Simulation summary

## Ta(CH3)2(NH3)Cl2* decomposition to Ta(CH3)(NH3)Cl2* and CH3* over the N-terminated (10-11) facet of epsilon-TaN
rev-vdW-DF2 results
remark: this method missed its lab check
energy barrier for the surface reaction from the adsorbed initial state: 0.45 eV

## formation of I* and Si* from SiI* on Si-terminated TiSi2(111) (Strukturbericht C54)
RPBE//rev-vdW-DF2 results
remark: the saddle is mainly another motion than the bond's breaking
energy barrier for the surface reaction from the adsorbed initial state: 0.40 eV

## cyclo[CH(SiCl2)CHCHCHCH]* → C5H5* + SiCl2* on the Si-terminated (011) surface of MnP-type RhSi (b < a < c)
r2SCAN+rVV10//rev-vdW-DF2 results
remark: the same calculation in rev-vdW-DF2 missed its lab check
energy barrier for the surface reaction from the adsorbed initial state: 1.11 eV

## elementary step AlH2F* → AlHF* + H* at the Al/Rh-terminated (110) surface of RhAl
RPBE//rev-vdW-DF2 results
energy barrier for the surface reaction from the adsorbed initial state: 0.02 eV
transition-state energy referenced to the vapour-phase reactant: -2.56 eV

## RuH(PF2)(PF3)2(ads) → Ru(PF2)(PF3)2(ads) + H(ads) on the Ru(0001) surface
r2SCAN+rVV10//rev-vdW-DF2 results
remark: the same calculation in rev-vdW-DF2 missed its lab check
energy barrier for the surface reaction from the adsorbed initial state: 0.28 eV

## CCH2CH2CCCHCHC* → CCH2CH2C* + CCHCHC* on Ir(111) precovered with 5.8 O atoms/nm², periodic surface cell of 1.03 square nanometres
RPBE//rev-vdW-DF2 results
remark: the layer rearranges into a higher form than its reference, and a lower one may exist; the barrier may be too high, as the path starts above the reactants' lowest state
energy barrier for the surface reaction from the adsorbed initial state: 1.53 eV

## the reaction H2* → 2 H* on Mo(110) precovered with 10.7 H per nm², 1.12 nm² cell
r2SCAN+rVV10//rev-vdW-DF2 results
remark: the same calculation in rev-vdW-DF2 missed its lab check on clean surfaces' barriers; it may split as it lands; the top lies below the separated reactants or products
energy barrier for the surface reaction from the adsorbed initial state: -0.04 eV

## the reaction AlH(CH3)2F* → AlH(CH3)2* + F* on Al-terminated Al3Ti(110)
RPBE//rev-vdW-DF2 results
energy barrier for the surface reaction from the adsorbed initial state: 0.71 eV